Task: estimate the HSE06 on r²SCAN geometries result for an Al atom inserted into amorphous WO3 (in charge state +3, mean value across supercells) (remark: not checked against measurements; a learned potential made the glass; a lower path may be missing).
Answer: ΔE‡ for 10 Å migration from the lowest-energy site 2.94 eV

Task: estimate the r²SCAN result for an interstitial Ca impurity in hydrogenated silicon carbonitride dielectric (amorphous SiCN:H, [H] = 39 at.%) (in charge state 0, mean value across supercells) (remark: not checked against measurements; the glass is a bond-switching model; a lower path may be missing).
Answer: ΔE‡ for 10 Å migration from the lowest-energy site 2.58 eV

Q: What does r²SCAN give for an Li atom inserted into amorphous Si2N2O (in charge state 0, mean value across supercells) (remark: not checked against measurements; a learned potential made the glass; charge or spin leaves the guest in some cells; an electronic state is unsure; the guest binds to a flaw of the glass in some cells)?
A: The ΔE‡ for 10 Å migration from the lowest-energy site is 1.43 eV.

Q: What does DD-PBE0 on r²SCAN geometries give for an extra La atom in H-free amorphous silicon oxycarbide with 9% C (in charge state +1, mean value across supercells) (remark: not checked against measurements; the glass is a bond-switching model; an electronic state is unsure; a lower path may be missing)?
A: The ΔE‡ for 10 Å migration from the lowest-energy site is 3.65 eV.

Task: estimate the HSE06 on r²SCAN geometries result for a single Zn interstitial in amorphous SiOₓ, x = 1.75 (in charge state 0, mean value across supercells) (remark: not checked against measurements; the glass is a bond-switching model).
Answer: ΔE‡ for 10 Å migration from the lowest-energy site 1.28 eV

Q: What does DD-PBE0 on r²SCAN geometries give for an Zn atom inserted into amorphous InGaZnO4 (in charge state +2, mean value across supercells) (remark: not checked against measurements; a learned potential made the glass; a lower path may be missing)?
A: The ΔE‡ for 10 Å migration from the lowest-energy site is 2.01 eV.

Task: estimate the HSE06 on r²SCAN geometries result for an interstitial Ru in organosilicate glass (SiCOH) with a methyl-to-Si ratio of 1 (in charge state 0, mean value across supercells) (remark: not checked against measurements; the glass is a bond-switching model; a saddle is unconfirmed; a lower path may be missing; an electronic state is unsure).
Answer: ΔE‡ for 10 Å migration from the lowest-energy site 3.42 eV

Task: estimate the HSE06 on r²SCAN geometries result for Ru_i in a-SiBCN:H (8% H) (in charge state 0, mean value across supercells) (remark: not checked against measurements; the glass is a bond-switching model; the guest binds to a flaw of the glass in some cells; a saddle is unconfirmed; may be too low, as a lower state was found; an electronic state is unsure).
Answer: ΔE‡ for 10 Å migration from the lowest-energy site 4.02 eV

Q: What does PBEsol on r²SCAN geometries give for an Y atom inserted into amorphous SiO2 (in charge state +1, mean value across supercells) (remark: the same calculation in r2SCAN missed its lab check; a learned potential made the glass; a lower path may be missing)?
A: The ΔE‡ for 10 Å migration from the lowest-energy site is 3.22 eV.

Q: What does r²SCAN+rVV10 on r²SCAN geometries give for an Zn atom inserted into amorphous Al2SiO5 (in charge state +2, mean value across supercells) (remark: not checked against measurements; a learned potential made the glass)?
A: The ΔE‡ for 10 Å migration from the lowest-energy site is 2.21 eV.

Q: What does r²SCAN+rVV10 on r²SCAN geometries give for one Sn interstitial in carbon-doped oxide (SiCOH) with one in four bridges being CH2 (in charge state 0, mean value across supercells) (remark: not checked against measurements; the glass is a bond-switching model)?
A: The ΔE‡ for 10 Å migration from the lowest-energy site is 2.32 eV.

Q: What does PBEsol on r²SCAN geometries give for an Cu atom inserted into amorphous Sc2O3 (in charge state 0, mean value across supercells) (remark: not checked against measurements; a learned potential made the glass; charge or spin leaves the guest in some cells)?
A: The ΔE‡ for 10 Å migration from the lowest-energy site is 1.27 eV.

Task: estimate the r²SCAN+rVV10 on r²SCAN geometries result for an extra Na atom in organosilicate glass (SiCOH) with two methyl groups to three Si (charge +1, mean over cells) (remark: not checked against measurements; the glass is a bond-switching model).
Answer: ΔE‡ for 10 Å migration from the lowest-energy site 0.80 eV

Q: What does r²SCAN+rVV10 on r²SCAN geometries give for an extra Ca atom in amorphous Si3N4 (charge 0, mean over cells) (remark: not checked against measurements; a learned potential made the glass; the guest binds to a flaw of the glass in some cells; an electronic state is unsure; a lower path may be missing)?
A: The ΔE‡ for 10 Å migration from the lowest-energy site is 5.22 eV.

Task: estimate the r²SCAN result for an extra Cu atom in silicon-rich hydrogenated amorphous silicon nitride (SiN:H) with 13% H (charge +1, mean over cells) (remark: not checked against measurements; the glass is a bond-switching model).
Answer: ΔE‡ for 10 Å migration from the lowest-energy site 2.01 eV

Q: What does r²SCAN+rVV10 on r²SCAN geometries give for an Co atom inserted into amorphous Si2N2O (in charge state +1, mean value across supercells) (remark: not checked against measurements; a learned potential made the glass; the guest binds to a flaw of the glass in some cells)?
A: The ΔE‡ for 10 Å migration from the lowest-energy site is 1.61 eV.

Q: What does DD-PBE0 on r²SCAN geometries give for interstitial Na in a-C:H (36 at.% H) (in charge state +1, mean value across supercells) (remark: not checked against measurements; the glass is a bond-switching model)?
A: The ΔE‡ for 10 Å migration from the lowest-energy site is 0.86 eV.

Q: What does PBEsol on r²SCAN geometries give for an Ni atom inserted into amorphous Al2O3 (in charge state 0, mean value across supercells) (remark: not checked against measurements; a learned potential made the glass)?
A: The ΔE‡ for 10 Å migration from the lowest-energy site is 1.95 eV.

Task: estimate the PBEsol on r²SCAN geometries result for one Al atom inserted into a silicon-rich a-SiN:H network containing 13% hydrogen (in charge state +1, mean value across supercells) (remark: not checked against measurements; the glass is a bond-switching model).
Answer: ΔE‡ for 10 Å migration from the lowest-energy site 2.84 eV

Task: estimate the PBEsol on r²SCAN geometries result for an La atom inserted into amorphous Ga2O3 (in charge state +3, mean value across supercells) (remark: not checked against measurements; a learned potential made the glass).
Answer: ΔE‡ for 10 Å migration from the lowest-energy site 4.23 eV

Task: estimate the r²SCAN+rVV10 on r²SCAN geometries result for an extra Mg atom in porous organosilicate glass (SiCOH) with two methyl groups to three Si (charge +2, mean over cells) (remark: not checked against measurements; the glass is a bond-switching model).
Answer: ΔE‡ for 10 Å migration from the lowest-energy site 1.92 eV

Q: What does r²SCAN give for one K interstitial in porous carbon-doped oxide (SiCOH) with a methyl-to-Si ratio of 2/3 (in charge state +1, mean value across supercells) (remark: not checked against measurements; the glass is a bond-switching model)?
A: The ΔE‡ for 10 Å migration from the lowest-energy site is 0.53 eV.

Task: estimate the r²SCAN result for an Ga atom inserted into amorphous Si4O5N2 (in charge state 0, mean value across supercells) (remark: not checked against measurements; a learned potential made the glass; charge or spin leaves the guest in some cells; a lower path may be missing).
Answer: ΔE‡ for 10 Å migration from the lowest-energy site 3.04 eV

Task: estimate the PBEsol on r²SCAN geometries result for a single Zn interstitial in amorphous SiOₓ, x = 1.5 (in charge state 0, mean value across supercells) (remark: not checked against measurements; the glass is a bond-switching model).
Answer: ΔE‡ for 10 Å migration from the lowest-energy site 1.10 eV

Q: What does DD-PBE0 on r²SCAN geometries give for an Al atom inserted into amorphous Zr2Al2O7 (in charge state +3, mean value across supercells) (remark: not checked against measurements; a learned potential made the glass)?
A: The ΔE‡ for 10 Å migration from the lowest-energy site is 3.49 eV.

Q: What does r²SCAN give for an Cs atom inserted into amorphous Al2O3 (in charge state +1, mean value across supercells) (remark: not checked against measurements; a learned potential made the glass; a lower path may be missing)?
A: The ΔE‡ for 10 Å migration from the lowest-energy site is 6.04 eV.

Q: What does r²SCAN give for an extra Bi atom in amorphous Si3N4 (charge +1, mean over cells) (remark: not checked against measurements; a learned potential made the glass; the guest binds to a flaw of the glass in some cells; a lower path may be missing)?
A: The ΔE‡ for 10 Å migration from the lowest-energy site is 5.62 eV.

Task: estimate the HSE06 on r²SCAN geometries result for a single Cu impurity atom in a borosilicate glass of composition four B to 15 Si (in charge state 0, mean value across supercells) (remark: not checked against measurements; the glass is a bond-switching model).
Answer: ΔE‡ for 10 Å migration from the lowest-energy site 0.43 eV

Q: What does r²SCAN+rVV10 on r²SCAN geometries give for interstitial Cu in a-Si:H with 10 at.% H (in charge state +1, mean value across supercells) (remark: not checked against measurements; a learned potential made the glass)?
A: The ΔE‡ for 10 Å migration from the lowest-energy site is 1.13 eV.

Task: estimate the PBEsol on r²SCAN geometries result for an Mg atom inserted into amorphous TiO2 (in charge state +2, mean value across supercells) (remark: not checked against measurements; a learned potential made the glass).
Answer: ΔE‡ for 10 Å migration from the lowest-energy site 2.16 eV

Q: What does PBEsol on r²SCAN geometries give for an interstitial Cu in organosilicate glass (SiCOH) with a methyl-to-Si ratio of 1 (in charge state +1, mean value across supercells) (remark: not checked against measurements; the glass is a bond-switching model; a saddle is unconfirmed)?
A: The ΔE‡ for 10 Å migration from the lowest-energy site is 0.93 eV.

Task: estimate the r²SCAN result for interstitial Au in a-Si:H with 10 at.% H (in charge state 0, mean value across supercells) (remark: not checked against measurements; a learned potential made the glass; charge or spin leaves the guest in some cells; a saddle is unconfirmed; a lower path may be missing).
Answer: ΔE‡ for 10 Å migration from the lowest-energy site 1.80 eV